First-principles data

O7 Os1 Sb2 (space group Pnma, No. 62) | r²SCAN+rVV10 | mean atomic volume 11.3 Å³/atom
Cs2 Cu3 F11 Sb1 (space group Cm, No. 8) | r²SCAN+U | bulk modulus K 37 GPa
Co1 Pb1 (space group P6₃/mmc, No. 194) | DFT-r2SCAN (remark: the magnetic order is undecided) | magnetic moment per atom 0.00 μ_B/atom
Ga3 La1 O6 (space group Pna2₁, No. 33) | DFT-r2SCAN | ρ 5.41 g/cm³ | E_compound − E_competing phases 70 meV/atom | cohesive energy 5.41 eV atom⁻¹
Ir2 O3 (space group Pmn2₁, No. 31) | DFT-r2SCAN | magnetic moment per atom 0.00 μ_B/atom
O5 Rh1 Sc2 (space group R-3m, No. 166) | DFT-r2SCAN | mean atomic volume 13.8 Å³/atom
Cr1 Ir2 Mo1 O10 (space group Pc, No. 7) | DFT-r2SCAN | ρ 7.71 g/cm³ | cohesive energy 5.08 eV atom⁻¹ | Fermi-level density of states 0.249 per eV per atom
α-Ga2O3 (space group R-3c) | DFT-r2SCAN | ρ 6.46 g/cm³ | cohesive energy 4.91 eV atom⁻¹ [experiment: density = 6.44 g/cm³ (alpha); Ga2O3 (β, monoclinic, C2/m): cohesive energy = 4.9031 eV per atom (0 K)]
B1 F5 O1 Si1 (space group P2₁/m, No. 11) | r²SCAN+rVV10 | ρ 2.43 g/cm³ | E_compound − E_competing phases 29 meV/atom | cohesive energy 5.40 eV atom⁻¹
O6 Sc2 Sn1 Ti1 (space group P6₃/mcm, No. 193) | r²SCAN+rVV10 | theoretical band gap 2.22 eV
Ru1 Si1 Ti2 (space group Cm, No. 8) | DFT-r2SCAN | mean atomic volume 14.7 Å³/atom
Au10 F8 Zn3 (space group P2/m, No. 10), spin-restricted | DFT-r2SCAN | ρ 12.54 g/cm³ | cohesive energy 3.40 eV atom⁻¹ | Fermi-level density of states 0.137 per eV per atom
Zr3NbMo4N8 (space group Pm) | DFT-r2SCAN | mean atomic volume 10.8 Å³/atom
C6 Pb1 Si2 Ti9 (space group P6₃/mmc, No. 194) | DFT-r2SCAN | shear strain at maximum shear stress 6 % | theoretical shear strength of the (001) planes in the a direction 6.8 GPa
SrBiNbO5 (space group Pna21) | DFT-r2SCAN | ρ 6.73 g/cm³ | E_compound − E_competing phases 30 meV/atom | cohesive energy 5.66 eV atom⁻¹
La1 Sb1 Si1 Zn1 (space group Cmm2, No. 35) | r²SCAN+rVV10 | ρ 6.20 g/cm³ | E_compound − E_competing phases 93 meV/atom | cohesive energy 4.06 eV atom⁻¹ | Fermi-level density of states 0.24 per eV per atom
Al1 B1 Fe1 (space group Cmcm, No. 63) | DFT-r2SCAN | bulk modulus K 180 GPa
Al1 B1 Mn3 (space group Pm-3m, No. 221) | DFT-r2SCAN | ρ 5.16 g/cm³ | E_compound − E_competing phases 154 meV/atom | cohesive energy 4.07 eV atom⁻¹ | Fermi-level density of states 0.44 per eV per atom
Au1 Cs3 O1 (space group P6₃/mmc, No. 194), (21-30)-oriented surface | DFT-r2SCAN (remark: perhaps lowered by a distortion) | surface energy 0.13 J/m^2
LaHfNbO5 (space group P21) | DFT-r2SCAN | ρ 7.70 g/cm³ | E_compound − E_competing phases 33 meV/atom | cohesive energy 7.32 eV atom⁻¹
B6 O1 (space group R-3m, No. 166) | derived from diffusion Monte Carlo on cohesion (with LDA's fixed nodes) and from the RPA on formation and cohesion (on r²SCAN's orbitals) | RPA underestimation of the cohesive energy 0.40 eV atom⁻¹
Mo2 N3 Sc1 (space group P-1, No. 2) | DFT-r2SCAN | formation energy from the elements -1.07 eV atom⁻¹
Mg1 O5 Ta2 (space group Cmc2₁, No. 36) | DFT-r2SCAN | mean atomic volume 11.6 Å³/atom
Mn3 Nb5 (space group Im-3m, No. 229) | DFT-r2SCAN (remark: the magnetic order is undecided) | largest atomic magnetic moment 0.51 μB | spontaneous magnetization 0.06 T | absolute spin polarisation at the Fermi level 6 % | magnetic energy difference ΔE = E_other − EFM (lowest-energy other order) 3 meV per magnetic atom